Calculated properties

Compound  Symmetry  Functional  Result
Ti3Pd3Ge2Si  P-62m  hybrid DFT (HSE06)  calculated band gap 0.00 eV
Sr3Ga2Ge2  C2/m  DFT (r2SCAN)  Ga–Ge nearest-neighbor distance 2.52 Å; Sr–Ga nearest-neighbor distance 3.20 Å
C5H16Cl2O9P2Zn  #2  r2SCAN+rVV10  stiffness matrix element C44 6.3 GPa; stiffness matrix element C55 7.8 GPa; stiffness matrix element C66 12.5 GPa; stiffness matrix element C14 -2.2 GPa; stiffness matrix element C15 -1.3 GPa; stiffness matrix element C16 2.4 GPa
AgRaS3Yb  #12  DFT (r2SCAN)  (ρλ)_max (worst transport axis) 116 ×10⁻¹⁶ Ω m²; spin polarization P of the electric current -62 %
K3Pu2Se6Y  #12  r2SCAN+rVV10 shifted to the HSE06 gap  refractive index at 589 nm normal to the ab plane 2.15; refractive index along the a axis at 589 nm 2.36; real part of the refractive index for E ∥ b at 589 nm 2.40
C16H32N2O9  C2  r2SCAN+rVV10  hole effective mass at 7° from the normal to the ab plane 3.3 m0; effective hole mass along a direction 7° from the a axis 9.5 m0; effective hole mass parallel to b 21 m0
GeMnTi  #189  DFT (r2SCAN)  shear modulus G 75.7 GPa; Young's modulus 186 GPa; Poisson's ratio (μ) 0.23; mass per unit volume 6.37 g/cc; bulk modulus B 114 GPa; universal anisotropic index 0.37
potassium acid fluoride  #166  DFT (r2SCAN)  r2SCAN band gap without spin-orbit coupling 7.37 eV